First-principles data

TaZr2Ge6 (No. 21) by r²SCAN+SOC -> volume 17.3 Å³/atom
La2RhNi2 (No. 71) by PBEsol -> aggregate compressional wave velocity VP 3.763 km/s, transverse elastic wave velocity in the polycrystal 1.392 km/s, elastic Debye temperature θD 176.6 K
Mo5Ru3 (No. 65), at the lattice parameters of Ta5Ru3 by r2SCAN -> density of states within about 0.2 eV of the Fermi energy 0.978 states/eV per atom
TaVCN (No. 44) by MACE-MPA-0 (machine-learned potential) -> incompressibility 308 GPa
AgBiSnS4 (No. 74) by LDA (remark: doubtful: it includes the strain energy of another functional's geometry) -> enthalpy of formation -0.39 eV/atom
CdHg3SSe2Te (No. 8) by HSE06 -> electron effective mass 0.03 m₀
GaAl3PAs3 (No. 38), +1.5% biaxial strain parallel to (001) by PBEsol -> minimum optical phonon frequency ω_min at the Γ point (imaginary modes negative) 69.16 cm⁻¹, mean κ_lat (T = 300 K) 34.70 W/m-K, isotopically pure lattice thermal conductivity κ_pure at 300 K, averaged over x, y and z 35.16 W/m-K
NbVF6 (No. 139) by v2-sregTM -> maximum local spin moment 2.356 Bohr magnetons